DFT results

| Compound | Case | Theory | Remark | Ga segregation energy from the middle of the slab, negative values favourable [eV per Ga] |
|---|---|---|---|---|
| unsupported (10-10) nanosheet of 6 cation layers taken from the wurtzite polymorph of AlN (P6_3mc) | 1 Ga_Al in a bare 3×2 cell of 92 Å², dopants in the first subsurface cation layer | r2SCAN on r2SCAN+rVV10 geometries | the same calculation in r2SCAN+rVV10 missed its lab check | -0.039 |
| t-ZrO2 (101) slab in vacuum (P42/nmc, 6 cation layers) | 3.6 × 3.6 × 5.2 Å cell setting, bare surfaces, 2 Zr replaced by Ga in the 2nd cation layer and 1 O removed from the slab per 45 Å² cell | PBEsol on r2SCAN+rVV10 geometries | the same calculation in r2SCAN+rVV10 missed its lab check; the doped film is only metastable with the dopants in the middle | -0.330 |
| a free-standing (110) film of 6 cation layers cut from rutile (P42/mnm) SnO2 | 2×1 cell, bare, doped with 2 Ga for Sn and 1 O vacancy per 43 Å² cell, dopants in the outermost cation layer | PBEsol on r2SCAN+rVV10 geometries | the same calculation in r2SCAN+rVV10 missed its lab check | -0.506 |